Calculated properties

According to r2SCAN+rVV10//rev-vdW-DF2, the reaction of Mo(CH$_{2}$CHCH$_{2}$)* with H* forming Mo* and CH$_{3}$CHCH$_{2}$* on Mo(110) (remark: the same calculation in rev-vdW-DF2 missed its lab check) has a ΔE‡ from the separately adsorbed reactants of 1.31 eV. According to r2SCAN+rVV10//rev-vdW-DF2, the reaction C$_{2}$H$_{5}$* + O* → C$_{2}$H$_{4}$* + OH* on the Ru(10$\bar{1}$5) surface (remark: the same calculation in rev-vdW-DF2 missed its lab check) has a ΔE‡ from the separately adsorbed reactants of 1.47 eV. At the r2SCAN+rVV10//rev-vdW-DF2 level, the elementary step cyclo[CH(O)CH$_{2}$CH$_{2}$CHCHCH$_{2}$CH$_{2}$CH]* + O* -> cyclo[CCH$_{2}$CH$_{2}$CH(O)CHCH$_{2}$CH$_{2}$CH]* + OH* on the Rh(111) surface (remark: the same calculation in rev-vdW-DF2 missed its lab check; the slab's lower magnetic state isn't used) shows a ΔE‡ from the separately adsorbed reactants of 1.22 eV. At the RPBE//rev-vdW-DF2 level, the reaction ScHBr$_{2}$* + H* → ScBr$_{2}$* + H$_{2}$* on the Al/Sc-terminated Al$_{3}$Sc(111) surface (remark: the saddle is only one stage's, and another may be higher; DFT didn't follow the whole path) shows a ΔE‡ from the separately adsorbed reactants of 0.84 eV. At the RPBE//rev-vdW-DF2 level, the surface reaction H$_{2}$* + F* → HF* + H* on the Si-terminated tetragonal MoSi$_{2}$(112) surface shows a ΔE‡ from the separately adsorbed reactants of 1.78 eV. At the rev-vdW-DF2 level, the reaction Cu(cod)* + O* → Cu* + cyclo[CH(O)CH2CH2CHCHCH2CH2CH]* on Cu(111) (cod: 1,5-cyclooctadiene) (remark: this method missed its lab check; the saddle is only one stage's, and another may be higher; the barrier may be too low, as DFT didn't follow the whole path; DFT didn't follow the whole path) shows a ΔE‡ from the separately adsorbed reactants of 1.26 eV. At the r2SCAN+rVV10//rev-vdW-DF2 level, the surface reaction NbCl$_{5}$(ads) + SiCl$_{3}$(ads) → NbCl$_{4}$(ads) + SiCl$_{4}$(ads) on Si-terminated NbSi$_{2}$(10$\bar{1}$2) (remark: the same calculation in rev-vdW-DF2 missed its lab check; the surface itself rearranges; a much lower path may exist; further bonds break past the saddle) shows a ΔE‡ from the separately adsorbed reactants of 1.18 eV. According to rev-vdW-DF2, the reaction CH$_{2}$C(O)O* + O* → CHC(O)O* + OH* on the Ir(211) surface (remark: this method missed its lab check) has a ΔE‡ from the separately adsorbed reactants of 1.73 eV. At the r2SCAN+rVV10//rev-vdW-DF2 level, the reaction SiBr* + H* → HBr* + Si* on Si-terminated C49-TiSi2(021) (axes a < c < b) (remark: the same calculation in rev-vdW-DF2 missed its lab check) shows a ΔE‡ from the separately adsorbed reactants of 1.78 eV.